We ran PET-MAD-S 1.6 (machine-learned potential) on Cd3ZnS2Se2 in Pm (+0.75% uniaxial strain along [010]) and found that its average volume per atom is 25.5 Å3/atom. When HfGe$_{2}$Si$_{3}$N$_{8}$ in Pm (biaxially strained by +0.8% in the (100) plane) is calculated with MACE-MPA-0 (machine-learned potential), the average volume per atom is 12.3 Å3/atom. When monoclinic CoSb$_{2}$ (biaxially strained by +1% in the (001) plane) is calculated with GGA-PBEsol, the average volume per atom is 19.8 Å3/atom. We ran GGA-PBEsol on CrFePtNi in Pmm2 and found that its average volume per atom is 12.1 Å3/atom. We ran PET-OMAD-S (machine-learned potential) on Ti$_{2}$MoRu$_{3}$Si$_{3}$ in Amm2 and found that its average volume per atom is 13.9 Å3/atom. When Al$_{3}$PAsSb in P3m1 is calculated with GGA-PBEsol, the average volume per atom is 24.1 Å3/atom. We ran PBE+D3(BJ) on MgCdZn$_{2}$Te$_{4}$ in Cm and found that its average volume per atom is 31.3 Å3/atom. When Ga$_{3}$PAs$_{2}$ in P3m1 is calculated with PET-MAD-S 1.6+D3(BJ) (machine-learned potential), the average volume per atom is 21.6 Å3/atom.